DFT results

Al7As3Sb4 in R3m, neutral Sb-on-As antisite (site 3 of 3), 42-atom cell / PBEsol / calculated largest gap near EF 0.537 eV / calculated HOMO-LUMO gap 0.537 eV